{"compound": "tetragonal Nb5Ge3", "method": "DFT-r2SCAN", "density of states within about 0.4 eV of the Fermi level [states/eV per atom]": 0.414}
{"compound": "HfTaW2Si4C8", "space_group": "Cm", "method": "DFT (LDA)", "density of states within about 0.4 eV of the Fermi level [states/eV per atom]": 0.331}